{"formula": "formation of [Al(C6H5O3)(H2O)4]²⁺ and 2 H2O from [Al(H2O)6]³⁺ and C6H5O3⁻ in aqueous solution", "case": "ligand, in any protonation state: maltolate", "xc": "r2SCAN-D4/SMD//B3LYP-D4 with 12 explicit outer waters", "remark": "the same calculation in ωB97M-V/SMD missed its lab check; the method's mean absolute error on like measurements is 1.9 log units", "log₁₀ K_bind (25 °C)": 11.7}